Computed values

monoclinic BaBi2O4 (barium bismuth oxide) (C2/m) by DFT (r2SCAN) → formation energy from the elements -1.83 eV atom⁻¹
triclinic Cu-Ag compound Cu27Ag13 (P1) by DFT (r2SCAN) → formation energy from the elements 0.11 eV atom⁻¹